formula, symmetry, method, volume [Å3/atom]
ScGaAl₂O₆, "R3, no. 146", DFT-PBEsol, 9.7